First-principles data

PBE+D3(BJ) run on WSSe [P-3m1], sheet, 3 layers finished: cleavage energy = 0.60 J/m2
MACE-MPA-0+D3(BJ) (machine-learned potential) run on 3R-MoSSe [R3m], sheet, 3 layers finished: cleavage energy = 0.58 J/m2
rev-vdW-DF2 run on orthorhombic thallium iodide, isolated sheet, 2 layers finished: cleavage energy = 0.33 J/m2
PBE+D3(BJ) run on BiSbSeTe2 [C2/m], isolated sheet, 1 layer finished: cleavage energy = 0.44 J/m2
PET-MAD-S 1.6+D3(BJ) (machine-learned potential) run on In4Se3S [Cm], sheet, 2 layers finished: cleavage energy = 0.31 J/m2
PET-OMat-S+D3(BJ) (machine-learned potential) run on InGaSe2 [P-3m1], sheet, 1 layer finished: cleavage energy = 0.30 J/m2
PBE+D3(BJ) run on HfSnS2Se2 [C2/m], sheet, 2 layers finished: cleavage energy = 0.37 J/m2
LDA run on GaS (gallium(II) sulfide) [R-3m], isolated sheet, 2 layers (remark: doubtful: it includes the strain energy of another functional's geometry) finished: cleavage energy = 0.16 J/m2